DFT results

| formula | system | method | remark | result |
|---|---|---|---|---|
| gas-phase ligand-exchange reaction V(N(CH3)2)4 + AlH3 → VH(N(CH3)2)3 + AlH2(N(CH3)2) | - | r²SCAN-D4//ωB97X-D3(BJ) | not checked against measurements | ΔH_rxn at 298 K 2.0 kJ/mol |
| gas-phase ligand exchange between RhHF5 and SiH4 to form RhH2F4 and SiH3F | - | ωB97M-V//ωB97X-D3(BJ) | not checked against measurements; a species has a lower, rearranged form; a species is a high-lying quartet, not what would really form | ΔH_rxn at 298 K -204.5 kJ/mol; Gibbs free energy of reaction at 100 °C and 1 bar -212.8 kJ/mol; Gibbs free energy of reaction at 200 °C and 1 bar -215.5 kJ/mol; Gibbs free energy of reaction at 300 °C and 1 bar -218.5 kJ/mol; Gibbs free energy of reaction at 400 °C and 1 bar -221.6 kJ/mol |
| the gas-phase protolysis AlH(CH3)2 + HBr → Al(CH3)2Br + H2 | - | PW6B95-D3(BJ)//ωB97X-D3(BJ) | - | ΔH_rxn at 298 K -161.4 kJ/mol |
| the gas-phase protolysis SiH3N(CH3)2 + HN(CH3)2 → SiH2(N(CH3)2)2 + H2 | - | PW6B95-D3(BJ)//ωB97X-D3(BJ) | - | ΔH_rxn at 298 K -60.3 kJ/mol |
| the gas-phase silylation Al(CH3)2Cl + Si2Cl6 → Al(SiCl3)(CH3)2 + SiCl4 | - | r²SCAN-D4//ωB97X-D3(BJ) | not checked against measurements | ΔH_rxn at 298 K 70.8 kJ/mol |
| gas-phase ligand exchange between MoH2Cl3 and AlH3 to form MoH3Cl2 and AlH2Cl | - | r²SCAN-D4//ωB97X-D3(BJ) | not checked against measurements | ΔH_rxn at 298 K -60.8 kJ/mol |
| gas-phase oxidative addition Mo(EtCp)2 + HCl → MoH(EtCp)2Cl | - | r²SCAN-D4//ωB97X-D3(BJ) | the same calculation in ωB97M-V missed its lab check on transition metals' reaction enthalpies | ΔH_rxn at 298 K -177.4 kJ/mol |
| gas-phase conversion of MoCl4F to MoCl3F2 via protonolysis by HF with release of HCl | - | ωB97M-V//ωB97X-D3(BJ) | this method missed its lab check on transition metals' reaction enthalpies | ΔH_rxn at 298 K -14.1 kJ/mol; Gibbs free energy of reaction at 100 °C and 1 bar -15.1 kJ/mol; Gibbs free energy of reaction at 200 °C and 1 bar -15.4 kJ/mol; Gibbs free energy of reaction at 300 °C and 1 bar -15.7 kJ/mol; Gibbs free energy of reaction at 400 °C and 1 bar -16.0 kJ/mol |
| homogeneous gas-phase silylation step WOF4 + SiHCl3 → WO(SiCl3)F3 + HF | - | PW6B95-D3(BJ)//ωB97X-D3(BJ) | not checked against measurements | ΔH_rxn at 298 K 126.0 kJ/mol |
| gas-phase ligand exchange SiH2I2 + Al(N(CH3)2)3 → SiH2IN(CH3)2 + Al(N(CH3)2)2I | - | PW6B95-D3(BJ)//ωB97X-D3(BJ) | not checked against measurements | ΔH_rxn at 298 K -61.9 kJ/mol |
| gas-phase reaction cyclo[CH2CH2CHCHCHCHCHCH] → cyclo[CCHCH2CHCHCHCHCH] + H2 | - | PBE0-D3(BJ) | not checked against measurements; a species has a lower, rearranged form | enthalpy of reaction at 298 K 124.0 kJ/mol; ΔS_rxn (298 K, 1 bar) 130 J/(mol K) |
| gas-phase reaction Hf(CH3O)3Cp + Si(OH)3(Si(OH)3) → Hf(Si(OH)3)(CH3O)2Cp + Si(OH)3(OCH3) | second reactant: a molecular model of an oxygen vacancy, which is an Si-Si bond; surface modeled: silica | PBE0-D3(BJ)//ωB97X-D3(BJ) | not checked against measurements | ΔH_rxn at 298 K 20.4 kJ/mol |
| gas-phase conversion of WBr4F to WBr3F2 via protonolysis by HF with release of HBr | - | PBE0-D3(BJ)//ωB97X-D3(BJ) | the same calculation in ωB97M-V missed its lab check on transition metals' reaction enthalpies; strong spin-orbit coupling is left out | ΔH_rxn at 298 K -6.3 kJ/mol |
| gas-phase ligand exchange between RuHCl(CO)3 and BH3 to form RuH2(CO)3 and BH2Cl | - | r²SCAN-D4//ωB97X-D3(BJ) | not checked against measurements | ΔH_rxn at 298 K -10.6 kJ/mol |
| the gas-phase silylation Ir(acac)(CO)2 + Si2Cl6 → Ir(SiCl3)(CO)2 + SiCl3OC(CH3)(CHC(CH3)(O)) | acac: acetylacetonate | ωB97M-V//ωB97X-D3(BJ) | not checked against measurements; an atom bridges the metal and another atom in the product | ΔH_rxn at 298 K 25.6 kJ/mol; Gibbs free energy of reaction at 100 °C and 1 bar 17.6 kJ/mol; Gibbs free energy of reaction at 200 °C and 1 bar 15.3 kJ/mol; Gibbs free energy of reaction at 300 °C and 1 bar 12.8 kJ/mol; Gibbs free energy of reaction at 400 °C and 1 bar 10.3 kJ/mol |
| the gas-phase protolysis SiCl3F + HF → SiCl2F2 + HCl | - | ωB97M-V//ωB97X-D3(BJ) | - | ΔH_rxn at 298 K -54.5 kJ/mol; Gibbs free energy of reaction at 100 °C and 1 bar -56.3 kJ/mol; Gibbs free energy of reaction at 200 °C and 1 bar -56.8 kJ/mol; Gibbs free energy of reaction at 300 °C and 1 bar -57.2 kJ/mol; Gibbs free energy of reaction at 400 °C and 1 bar -57.5 kJ/mol |
| gas-phase ligand exchange between B(CH2CH3)2(CH3) and Zn(C2H5)2 to form B(CH2CH3)3 and Zn(C2H5)(CH3) | - | PW6B95-D3(BJ)//ωB97X-D3(BJ) | not checked against measurements | ΔH_rxn at 298 K -11.7 kJ/mol |
| gas-phase abstraction reaction of Br atoms with In(CH3)3 to give In(CH2)(CH3)2 and HBr | - | PW6B95-D3(BJ)//ωB97X-D3(BJ) | - | ΔH_rxn at 298 K 56.1 kJ/mol |
| gas-phase ligand exchange Rh(hfac)(CO)2 + Zn(C2H5)2 → Rh(C2H5)(CO)2 + Zn(C2H5)(hfac) | hfac: hexafluoroacetylacetonate | ωB97M-V//ωB97X-D3(BJ) | not checked against measurements | ΔH_rxn at 298 K -3.2 kJ/mol; Gibbs free energy of reaction at 100 °C and 1 bar -5.4 kJ/mol; Gibbs free energy of reaction at 200 °C and 1 bar -6.1 kJ/mol; Gibbs free energy of reaction at 300 °C and 1 bar -6.8 kJ/mol; Gibbs free energy of reaction at 400 °C and 1 bar -7.5 kJ/mol |
| gas-phase addition Mo((CH3)3CN)2Cl2 + SiH4 → MoH(SiH3NC(CH3)3)((CH3)3CN)Cl2 | - | PW6B95-D3(BJ)//ωB97X-D3(BJ) | not checked against measurements | ΔH_rxn at 298 K -19.4 kJ/mol |
| gas-phase silylation reaction Hf(N(CH3)2)4 + SiHCl3 → Hf(N(CH3)2)3(SiCl3) + HN(CH3)2 | - | PBE0-D3(BJ)//ωB97X-D3(BJ) | not checked against measurements | ΔH_rxn at 298 K 33.3 kJ/mol |
| gas-phase ligand exchange between WO2Cl2 and In(CH3)3 to form WO2(CH3)Cl and In(CH3)2Cl | - | r²SCAN-D4//ωB97X-D3(BJ) | not checked against measurements | ΔH_rxn at 298 K -44.0 kJ/mol |
| gas-phase reaction Ru(C2H5)Cp(CO)2 + SiH(OSiH3)3 → RuH(C2H5)(CO)2 + Si(OSiH3)3(cyclo[CHCHCHCHCH]) | second reactant: a molecular model of a hydride; surface modeled: silica | r²SCAN-D4//ωB97X-D3(BJ) (ωB97X-V for some structures) | not checked against measurements | ΔH_rxn at 298 K 145.5 kJ/mol |
| the gas-phase protolysis ZrF3I + HI → ZrF2I2 + HF | - | PW6B95-D3(BJ)//ωB97X-D3(BJ) | the same calculation in ωB97M-V missed its lab check on transition metals' reaction enthalpies | ΔH_rxn at 298 K 33.7 kJ/mol |